First-principles data

titanium silicide (TiSi2) in Fddd, one F atom captured by the Si monovacancy, F next to 2 Ti and 1 Si, including the vacancy's formation, F taken from HF with release of H2, removed Si referred to the pure element
functional: PBEsol on rescaled r²SCAN geometries
remark: not checked against measurements
dissolution energy neglecting zero-point vibrations: 2.70 eV
solution energy including r2SCAN zero-point energy: 2.63 eV

Re in P63/mmc, Ag on a lattice site (AgRe)
functional: RPBE on r²SCAN geometries
remark: not checked against measurements
solution energy of Ag relative to bulk Ag: 1.85 eV

Ni-Al compound Ni3Al in Pm-3m, one F atom captured by the Al monovacancy, F next to 1 Al and 2 Ni, one Ni atom moved from its own site to a site of Al, including the vacancy's formation, F taken from HF with release of H2, removed Al referred to the pure element
functional: DFT-r2SCAN
remark: not checked against measurements; run without spin, though r2SCAN would give the crystal moments
dissolution energy neglecting zero-point vibrations: 5.01 eV
ZPE-corrected solution energy: 4.93 eV

an extra Bi atom in amorphous Si3N4, charge +1, Fermi level at mid-gap, mean over cells' lowest sites
functional: PBEsol on r²SCAN geometries
remark: not checked against measurements; a learned potential made the glass; the guest binds to a flaw of the glass in some cells
solution energy relative to bulk Bi: 3.09 eV
solution energy relative to a free Bi atom: 0.19 eV

tantalum carbide (TaC) in Fm-3m, Ag-for-Ta substitution (AgTa)
functional: optB86b-vdW on r²SCAN geometries
remark: not checked against measurements
E_sol(Ag), μ_Ag = E_bulk(Ag), μ_Ta = E_bulk(Ta): 5.69 eV

Rh atom dissolved interstitially in amorphous W64B20N16, relaxed from the largest voids, mean over sites
functional: RPBE on r²SCAN geometries
remark: not checked against measurements; a learned potential made the glass
solution energy relative to bulk Rh: 0.22 eV

tantalum nitride (TaN) in P-6m2, Ti-for-Ta substitution (TiTa), rich limits set by the pure elements or spontaneous vacancies, ignoring other compounds
functional: DFT-r2SCAN
remark: not checked against measurements
defect formation energy of dissolved Ti, Ta-rich chemical potentials, bulk Ti reference: -0.75 eV
defect formation energy of dissolved Ti, N-rich chemical potentials, bulk Ti reference: -3.40 eV

amorphous SiO2 network, one HCl molecule, at one cell's lowest site, centred 3.21 Å from the nearest atom of the undisturbed glass, closest contact H to O 2.01 Å
functional: rev-vdW-DF2 on r²SCAN+rVV10 geometries
remark: not checked against measurements; a learned potential made the glass
solution energy E_sol (gas-phase reference, negative = bound): -0.42 eV

Ta in Im-3m, Ru on a lattice site (RuTa)
functional: DFT-r2SCAN
remark: not checked against measurements
solution energy of Ru relative to bulk Ru: -1.27 eV

an extra Sb atom in organosilicate glass (SiCOH) with CH2 as a quarter of its bridges, charge +1, Fermi level at mid-gap, mean over cells' lowest sites
functional: DD-PBE0 on r²SCAN geometries
remark: not checked against measurements; the glass is a bond-switching model
solution energy relative to a free Sb atom: 0.35 eV

extra Mg atom in ordinary-density amorphous SiO2 built by bond switching, charge 0, mean over cells' lowest sites
functional: HSE06 on r²SCAN geometries
remark: not checked against measurements; the glass is a bond-switching model
solution energy relative to a free Mg atom: -0.80 eV

amorphous TiO2, one Ar atom, at one cell's lowest site, centred 1.79 Å from the nearest atom of the undisturbed glass, closest contact Ar to O 2.58 Å
functional: PBE0-D3(BJ) on r²SCAN+rVV10 geometries
remark: not checked against measurements; a learned potential made the glass; bonds of the glass change
solution energy E_sol (gas-phase reference, negative = bound): 0.87 eV